DFT results

formula	space group	case	method	remark	result
Rh	Fm-3m	Sn on Rh's site at the coherent twin boundary on (111)	RPBE on r2SCAN geometries	not checked against measurements	segregation energy (on the site nearest the fault plane, negative if bound) -0.040 eV; segregation energy (on the lowest site near the fault, negative if bound) -0.045 eV
copper	Fm-3m, #225	interstitial C atom at a coherent twin interface on the (111) plane	PBEsol on r2SCAN geometries	not checked against measurements	segregation energy (on the lowest site in the fault, negative if bound) -0.103 eV
indium nitride	P63mc, #186	substitutional Sn solute on the In site at the (0001) growth fault (I1), charge +1	PBEsol on r2SCAN geometries	not checked against measurements	segregation energy (on the site nearest the fault plane, negative if bound, from the side of the polar fault on which the guest's energy is lower) 0.022 eV; segregation energy (on the lowest site near the fault, negative if bound, from the side of the polar fault on which the guest's energy is lower) 0.003 eV
ruthenium aluminide	Pm-3m, #221	W_Ru at the (112) APB, with a shift of 1/2[11-1], after sliding sideways from the ideal structure	PBEsol on r2SCAN geometries	not checked against measurements	segregation energy (on the site nearest the fault plane, negative if bound) -1.099 eV